Computed values

Within GGA-PBEsol, ordered Sc0.5In0.5N (C2/m, No. 12) is found to have a calculated band gap of 1.7 eV.

Within GGA-PBEsol, the (010) CoSiTi surface (Pnma, No. 62) (5.5 Å film) is found to have a surface energy of 2.7 J/m².

In the lab, NaCl (Fm-3m) shows a surface energy of 0.3 J/m² (experimental). The (110) facet of halite (common salt) (5.9 Å film) was studied in PET-OMat-S (machine-learned potential), where its surface energy equals 0.3 J/m².

Within r²SCAN, the (11-20) AlGa2InSb4 surface (R3m, No. 160) (8.8 Å film) is found to have an electron affinity of 3.9 eV.

NiAl2O4 (Fddd) was studied in GGA-PBEsol (remark: doubtful), where its density of states within about 0.4 eV of the Fermi level equals 0.415 states/eV per atom and its spin polarisation near the Fermi level equals -99.90 %.

the (110) GeNiPdSi surface (Pmm2, No. 25) (7.0 Å film) was studied in GGA-PBEsol, where its mean distance to the nearest neighbour equals 2.412 Å, its distance between the film's outermost nuclei equals 4.754 Å and its shortest distance between two atoms equals 2.352 Å.

Within rev-vdW-DF2, the (11-20) surface of theta-TaN (P-6m2) (7.3 Å film) (remark: doubtful: it includes the strain energy of another functional's geometry) is found to have a surface energy of 3.5 J/m².

Ag2CdLi (P4/mmm, No. 123) was studied in PET-MAD-S 1.6 (machine-learned potential), where its lowest optical phonon at the zone centre (negative if imaginary) equals 88.77 cm⁻¹.

the (11-20) Cd2MgSeTe2 surface (P3m1, No. 156) (4.5 Å film) was studied in GGA-PBEsol, where its ionization energy equals 5.7 eV.

When Ag (Fm-3m) is measured, the mean surface energy is 1.14 J/m². the (111) fcc metallic silver surface (7.2 Å film) was studied in EAM (force field), where its surface energy equals 0.9 J/m².

N2NbZr (P4/mmm, No. 123) was studied in GGA-PBE, where its density of states within about 0.4 eV of the Fermi level equals 0.437 states/eV per atom and its energy of mixing from ZrN and NbN in the Fm-3m structure equals 2.829 meV/atom.

Within GGA-PBE, the (010) PdPtTe2 surface (P2_1/m, No. 11) (8.0 Å film) is found to have a calculated band gap of 0.0 eV.

AgAu4Y (F-43m, No. 216) was studied in LDA, where its density of states within about 0.4 eV of the Fermi level equals 0.471 states/eV per atom.

Within LDA, a Bi substitutional on Cu in Ba2CuHgO4 (P4/mmm, No. 123) (1 in 4) is found to have a lattice constant a of 3.941 Å, a lattice constant c of 9.078 Å, a mean distance from the doped site to its 4 nearest neighbours of 2.138 Å and a change in volume per atom of 3.565 %.

Within GGA-PBE, the (11-20) ordered Mg0.5Zn0.5Te surface (P3m1, No. 156) (6.7 Å film) is found to have a mean distance to the nearest neighbour of 2.678 Å, a distance between the film's outermost nuclei of 4.998 Å and a shortest distance between two atoms of 2.601 Å.

Na2Zn (I4/mcm, No. 140) was studied in GGA-PBE, where its lattice constant a equals 7.744 Å, its lattice constant c equals 5.485 Å, its density equals 2.249 g/cm³, its mean distance to the nearest neighbour equals 3.050 Å and its shortest distance between two atoms equals 2.742 Å.